Calculated properties

crystal & space group & method & remark & result \\
\hline
NaH$_{4}$WNS$_{4}$ & I$\bar{4}$ & HSE06+D3 & without LO-TO splitting & highest zone-center phonon frequency 3355 cm-1 \\
Li2Ga2SeTe3 & C2 & PBEsol & - & formation energy -0.65 eV/atom \\
HfZr$_{2}$TiN$_{2}$ & Pm & vdW-DF-cx & doubtful: it includes the strain energy of another functional's geometry & formation energy -1.40 eV/atom \\
Hf$_{4}$RhPd & P4/mmm & HSE06 & - & calculated band gap 0.00 eV \\
RhCuAl4 & P3m1 & MS-B86bl & - & density of states within about 0.2 eV of the Fermi level 0.387 states/eV per atom \\
Nd$_{2}$W$_{2}$O$_{9}$ & P$\bar{1}$ & r2SCANh & - & largest spin moment on one atom 2.934 μB \\
CoAl$_{2}$Si & P6$_{3}$/mmc & SevenNet-l3i5 (machine-learned potential) & without LO-TO splitting & highest zone-center phonon frequency 386 cm-1 \\
MoAu$_{5}$ & Cmmm & LDA & not the ground state & density of states within about 0.2 eV of the Fermi level 1.058 states/eV per atom; spin polarisation near the Fermi level -1.71 %; largest spin moment on one atom 0.623 μB \\